Simulation summary

CCSD(T)//ωB97X-D3(BJ) predicts that the exchange reaction GaH(CH3)2(g) + SiH4(g) → GaH2(CH3)(g) + SiH3CH3(g) (remark: not checked against measurements) has a ΔrH(298 K) of -3.0 kJ mol⁻¹.
LDA gives polar orthorhombic Hf0.75Zr0.25O2 (space group 29) with cation-site Ca at 3.12% and compensating O vacancies on 1.56% of the O sublattice (zero stress, one Hf23Zr8CaO63 special quasirandom structure (SQS)) an average clamped static dielectric constant of 21.9, an εa at fixed strain (static, long axis) of 19.5, a static dielectric tensor component ε22 at constant strain of 23.5 and a low-frequency dielectric constant along [001], the polar axis, at constant strain of 22.7.
ωB97M-V//ωB97X-D3(BJ) predicts that the reactant complex of the gas-phase oxygen transfer Rh(MeCp) + N2O → RhO(MeCp) + N2 (triplet state) (remark: not checked against measurements) has a ΔH(298 K) relative to separated reactants of -60.7 kJ mol⁻¹.
BEEF-vdW on rev-vdW-DF2 geometries gives an ordered monolayer of the carboxylic acid C7HF5O2 (R-COOH → RCOO* + H*, R = pentafluorophenyl, H* on a surface anion) on bare wurtzite ZnO(10-10) (2.98 molecules per nm², 1 per cell) (remark: not checked against measurements) a monolayer formation energy per molecule from the uncoated substrate and the vapor (negative values favorable) of -2.60 eV.
r²SCAN on r²SCAN+rVV10 geometries gives the reaction As-As + HF → As-F + H-As of one molecule with one As-As bond in amorphous-phase As2Se3 (representative site, As–As bond 2.46 Å, attacked As bound to 2 Se and 1 As, leaving As bound to 2 Se and 1 As at 88° and 105° to the bond) (remark: barely checked against measurements; a learned potential made the glass; probably about 0.2 eV too low, to judge by coupled cluster on molecules; the highest of 2 saddles) an ETS (vs. free gas + empty glass) of 1.66 eV and an Ea (from the molecule's lowest state next to the bond) of 1.96 eV.
rev-vdW-DF2//r²SCAN+rVV10 gives the reaction O(surface) + F2(g) → 2 F(surface) + 1/2 O2(g) on bare tetragonal SrTiO3(001), SrO-ended, after 9.9 O per nm² were each replaced by 2 F (lateral cell area of 1.21 nm²) (remark: not checked against measurements; a rebuilt layer, which a real surface needn't reach) a mean energy of reaction for building up this coverage from zero of -5.17 eV.
r²SCAN on r²SCAN+rVV10 geometries gives reacted HCl (split into Cl (on Ga) and H (on O)) on hydroxylated β-Ga2O3(010), with 5.8 terminal OH and 5.8 bridging OH per nm² (coverage 0.73 per nm²) (remark: other products may be lower) an E_vac(with adsorbate) − E_vac(without adsorbate) of 0.30 eV.
DD-PBE0 on r²SCAN geometries gives an extra Ag atom in porous organosilicate glass (SiCOH) with two methyl groups to three Si (charge 0, mean over cells' lowest sites) (remark: not checked against measurements; the glass is a bond-switching model) a solution energy with a gas-phase Ag atom as reference of 0.10 eV.
PBEsol ΔSCF on r²SCAN+rVV10 geometries predicts that a C atom (bonded to 3 H and C; one of 2 alike) of intact adsorbed iPrOH on bare Pd(111) slab (0.95 nm⁻² coverage) has a C 1s BE (vs. EF, one-point calibration to experiment) of 284.17 eV.
HSE06 on r²SCAN geometries predicts that an In atom (bonded to 6 O; 2.73 Å from the defect) (the higher in coupling of 2 such) at interstitial H (charge -1; as a hydroxyl; nearest metals In at 2.6 Å, In at 2.7 Å, In at 2.7 Å, In at 2.7 Å and In at 2.9 Å) in amorphous In2O3 (remark: such values missed their lab check, which had only other elements; a learned potential made the glass; it may ionize in a larger cell; metals trap two of the electrons, and in HSE06 such forms are almost never as stable as charge +1) has an indium-115 quadrupolar coupling C_Q of 205 MHz.
r2SCAN predicts that an extra Mg atom in amorphous Ru72B28 (relaxed from the largest voids, mean over sites) (remark: a learned potential made the glass) has an electrons lost by Mg at its resting site (Bader analysis) of 1.61 e, a QTAIM atomic volume of Mg at the equilibrium position of 5.0 Å^3, a μ(Mg) at the equilibrium site of 0 μB and a first-neighbour distance of the Mg atom at its local energy minimum of 2.39 Å.
harmonic transition-state theory on RPBE//rev-vdW-DF2 gives the reaction Ru(dmpd)2* → Ru(CH3C(CH)CHC(CH2)CH3)(dmpd)* + H* on Ru(10-15) precovered with 5.9 NH per nm² (1.69 nm² cell, dmpd: 2,4-dimethylpentadienyl) (remark: the layer rearranges into a higher form than its reference, and a lower one may exist; the search may have missed a lower arrangement of the layer; may be too fast, as any rise to the separated fragments isn't counted; the reactant is unbound in this method, so this means little) a log10 kf(200 °C) in s⁻¹ of 10.0, a log10 kf(300 °C) in s⁻¹ of 10.5 and a log10 kf(400 °C) in s⁻¹ of 10.8.
RPBE predicts that the Σ27 (115)[1-10] symmetric tilt GB in fcc Cu containing B (solute coverage of 1.0 nm⁻²) (remark: the same calculation in r2SCAN missed its lab check; may depend on the cell's size) has a most negative segregation energy among the sites, from the most stable site in bulk Cu (negative = attractive) of -0.83 eV.
r²SCAN+rVV10//rev-vdW-DF2 predicts that CH3 adsorbed on Mo(321) precovered with 3.0 (CH3)3CN per nm² (1.67 nm² cell) (remark: the same calculation in rev-vdW-DF2 missed its lab check on clean surfaces; the layer has a lower arrangement that the search missed; the search may have missed a lower arrangement of the layer) has a surface binding energy of the adsorbate, Eb (negative if bound) of -2.70 eV.
r²SCAN on PBEsol geometries predicts that fluorine atoms randomly occupying iridium lattice sites in cubic iridium (space group No. 225) (5.8 for every 100 atomic sites of the perfect crystal) (remark: many defects may have changed form on relaxing) has an estimated relative weight of Ir states in the Fermi-level PDOS of 99 % and an estimated relative weight of F states in the Fermi-level PDOS of 1 %.
optB86b-vdW on r²SCAN geometries gives substitutional K (KHf) in hexagonal hafnium (space group No. 194) (remark: not checked against measurements) an E_sol(K) vs. bulk K of 3.53 eV.